Simulation summary

Task: estimate the r²SCAN on HSE06 geometries result for substitutional Pt on the Ga site in ZB GaAs (charge +1, spin 1, about Cs symmetry, nucleus: As with 1 Pt at 2.43 Å and 3 Ga at 2.46 to 2.50 Å, 2.43 Å from the atom with the most spin, mean of 2 alike) (remark: the ground state is unsure; sensitive to the k-mesh).
Answer: quadrupole coupling eQVzz/h of ⁷⁵As 41.6 MHz and net spin on the atom (in its Voronoi cell) 0.179 electrons